First-principles data

CaPd4In2Ga (space group R-3m) by DFT (r2SCAN) => nearest neighbours (Pd–Ga) 2.45 Å, nearest neighbours (Pd–In) 2.69 Å, nearest neighbours (Ca–Pd) 3.05 Å
CsRbAuF6 (space group Cm) by DFT (r2SCAN) => nearest neighbours (Au–F) 1.94 Å, nearest neighbours (Rb–F) 2.95 Å, nearest neighbours (Cs–F) 2.96 Å
K4PuO4 (space group P-1) by r2SCAN+rVV10 => nearest neighbours (Pu–O) 1.96 Å, nearest neighbours (K–O) 2.60 Å
C6H10Cl2CuN14 (space group P21/c) by r2SCAN+rVV10 => nearest neighbours (C–H) 1.08 Å, nearest neighbours (N–N) 1.14 Å, nearest neighbours (C–N) 1.32 Å, nearest neighbours (Cu–N) 1.98 Å, nearest neighbours (Cu–Cl) 2.30 Å
RuS3O9 (space group Cc) by DFT (r2SCAN) => nearest neighbours (S–O) 1.42 Å, nearest neighbours (Ru–O) 2.02 Å
BaPtBi (space group P63/mmc) by r2SCAN+rVV10 => nearest neighbours (Pt–Bi) 2.71 Å, nearest neighbours (Ba–Pt) 3.64 Å
Mg6IrCu5 (space group Cmmm) by DFT (r2SCAN) => nearest neighbours (Mg–Cu) 2.66 Å, nearest neighbours (Mg–Ir) 2.68 Å
NaPb2ScCl8 (space group P2/m) by r2SCAN+rVV10 => nearest neighbours (Sc–Cl) 2.49 Å, nearest neighbours (Na–Cl) 2.75 Å, nearest neighbours (Pb–Cl) 2.78 Å
ScTi2Ru (space group Immm) by DFT (r2SCAN) => nearest neighbours (Ti–Ru) 2.56 Å, nearest neighbours (Sc–Ru) 2.81 Å
U2Se3S (space group C2/m) by r2SCAN+rVV10 => nearest neighbours (U–S) 2.73 Å, nearest neighbours (U–Se) 2.85 Å
Hf4C2BiSb (space group P-6m2) by DFT (r2SCAN) => nearest neighbours (Hf–C) 2.30 Å, nearest neighbours (Hf–Sb) 2.97 Å, nearest neighbours (Hf–Bi) 3.10 Å
La2VN3 (space group C2/c) by DFT (r2SCAN) => nearest neighbours (V–N) 1.84 Å, nearest neighbours (La–N) 2.55 Å
RaAl2O4 (space group P6322) by DFT (r2SCAN) => nearest neighbours (Al–O) 1.75 Å, nearest neighbours (Ra–O) 2.96 Å
La2PdAu3Al4 (space group P-4m2) by DFT (r2SCAN) => nearest neighbours (Au–Al) 2.56 Å, nearest neighbours (Pd–Al) 2.56 Å, nearest neighbours (La–Au) 3.37 Å
Sc6Mn2Zn (space group Immm) by DFT (r2SCAN) => nearest neighbours (Mn–Mn) 2.47 Å, nearest neighbours (Sc–Mn) 2.66 Å, nearest neighbours (Sc–Zn) 2.88 Å
TlNbF6 (space group R-3) by DFT (r2SCAN) => nearest neighbours (Nb–F) 1.91 Å, nearest neighbours (Tl–F) 2.81 Å
MgAg2Au3 (space group Cmmm) by DFT (r2SCAN) => nearest neighbours (Mg–Au) 2.86 Å, nearest neighbours (Ag–Au) 2.89 Å
Rb2CaThSe4 (space group P2/m) by r2SCAN+rVV10 => nearest neighbours (Th–Se) 2.88 Å, nearest neighbours (Ca–Se) 2.99 Å, nearest neighbours (Rb–Se) 3.39 Å
Ca2Bi3 (space group Pnna) by r2SCAN+rVV10 => nearest neighbours (Bi–Bi) 3.08 Å, nearest neighbours (Ca–Bi) 3.28 Å
Sr3Al3N5 (space group P-1) by DFT (r2SCAN) => nearest neighbours (Al–N) 1.87 Å, nearest neighbours (Sr–N) 2.48 Å
Pd5Te2 (space group C2/c) by DFT (r2SCAN) => nearest neighbours (Pd–Te) 2.61 Å
SrBi2Te4 (space group Cmcm) by r2SCAN+rVV10 => nearest neighbours (Bi–Te) 3.04 Å, nearest neighbours (Sr–Te) 3.24 Å
Nb2CoAs (space group P21/m) by DFT (r2SCAN) => nearest neighbours (Co–As) 2.36 Å, nearest neighbours (Nb–Co) 2.53 Å
Rb5PuO6 (space group C2/m) by DFT (r2SCAN) => nearest neighbours (Pu–O) 2.02 Å, nearest neighbours (Rb–O) 2.77 Å